DFT results

Q: What does PET-OMat-S (machine-learned potential) give for Zn2Fe2LaC (P4/mmm, no. 123) (at the lattice parameters of LaRu2Zn2C)?
A: The bulk elastic modulus is 66 GPa.

Task: estimate the DFT (PBEsol) result for ZrOsCoGa (F-43m) (on the lattice of ZrFeCoGa).
Answer: bulk elastic modulus 317 GPa

Task: estimate the r2SCAN meta-GGA result for PbSrF6 (R-3, no. 148).
Answer: bulk elastic modulus 51 GPa

Q: What does optPBE-vdW give for SnAl2ZnN4 (I-42m, no. 121)?
A: The bulk elastic modulus is 160 GPa.

Q: What does DFT (PBEsol) give for CuZn3O4 (P-43m, no. 215)?
A: The bulk elastic modulus is 144 GPa.

Q: What does DFT (PBEsol) give for Y5OSe4 (I4/m)?
A: The bulk elastic modulus is 89 GPa.

Q: What does r2SCAN meta-GGA give for PtCoLaSi2 (P4/nmm, no. 129)?
A: The bulk elastic modulus is 138 GPa.

Task: estimate the HSE06 hybrid DFT result for IrKS2 (P-3m1, no. 164).
Answer: bulk elastic modulus 79 GPa

Q: What does PET-OMAD-S (machine-learned potential) give for SbVO4 (Cmc21)?
A: The bulk elastic modulus is 45 GPa.

Q: What does PET-MAD-S 1.6 (machine-learned potential) give for ordered CdSn0.5Si0.5As2 (I-42m, no. 121)?
A: The bulk elastic modulus is 58 GPa.

Task: estimate the MACE-MPA-0 (machine-learned potential) result for Ir7CoPd4 (C2, no. 5).
Answer: bulk elastic modulus 271 GPa

Q: What does DFT (PBEsol) give for Cd4BaGeSi2 (P4/mmm, no. 123)?
A: The bulk elastic modulus is 59 GPa.

Q: What does DFT (PBEsol) give for Na2CsSb (R-3m, no. 166)?
A: The bulk elastic modulus is 11 GPa.

Q: What does PET-MAD-S 1.6 (machine-learned potential) give for LaAg3As2 (P-3m1, no. 164)?
A: The bulk elastic modulus is 75 GPa.

Task: estimate the PET-OMat-S (machine-learned potential) result for ZnCr2N (P6_3/mmc, no. 194) (remark: doubtful: it relaxed to a cell whose proportions differ from the given one's by over 8%).
Answer: bulk elastic modulus 129 GPa

Q: What does DFT (PBEsol) give for BiSbO4 (Cmmm, no. 65)?
A: The bulk elastic modulus is 155 GPa.

Task: estimate the GFN1-xTB (tight binding) result for SnCu7 (Fm-3m, no. 225).
Answer: bulk elastic modulus 100 GPa

Q: What does MACE-MPA-0 (machine-learned potential) give for AgK5O2Te (P4/mmm, no. 123)?
A: The bulk elastic modulus is 23 GPa.

Q: What does EAM (force field) give for Co4NiAl3 (P4mm) (remark: doubtful: it relaxed to a cell whose proportions differ from the given one's by over 8%)?
A: The bulk elastic modulus is 169 GPa.

Q: What does MACE-MPA-0 (machine-learned potential) give for ordered HfSe0.5S0.5 (P-3m1, no. 164)?
A: The bulk elastic modulus is 147 GPa.

Task: estimate the PET-MAD-S 1.6 (machine-learned potential) result for ordered Ge0.2Si0.8C (P3m1, no. 156) (at the lattice parameters of SnSi4C5).
Answer: bulk elastic modulus 159 GPa

Q: What does HSE06+D3(BJ) give for CS2 (Cmce, no. 64) (under 4 GPa pressure)?
A: The bulk elastic modulus is 27 GPa.

Task: estimate the vdW-DF result for ZnTiBr6 (Fm-3m).
Answer: bulk elastic modulus 28 GPa

Q: What does DFT (PBEsol) give for CrFe2Rh (I4/mmm) (remark: doubtful)?
A: The bulk elastic modulus is 126 GPa.